DFT results

compound  case  theory  remark  transition-state energy (relative to the separated reactants) [eV]  activation barrier (from the adsorbed state) [eV]
amorphous HfO2 with 6.7 OH per nm²  reaction [C2H5S]* + HfCp(NMe2)3 → NMe2* + [C2H5S]Hf(C5H5)(NMe2)2 (HfCp(NMe2)3 = (cyclopentadienyl)tris(dimethylamido)hafnium) at a full inhibitor layer of ethanethiol (bound by EtSH + OH* → C2H5S* + H2O; 3.3 per nm²), 1.19 nm² cell  r²SCAN+rVV10  not checked against measurements; an unconfirmed saddle; one patch of a glass that a learned potential made  0.47  1.36